First-principles data

PBE+D3(BJ) run on VAsCl in Amm2, orthorhombic finished: lattice constant a = 13.23 Å, lattice constant b = 3.099 Å, lattice constant c = 5.149 Å, density = 5.075 g/cm³, mean distance to the nearest neighbour = 2.473 Å, shortest distance from Cl to its first shell of neighbours = 2.374 Å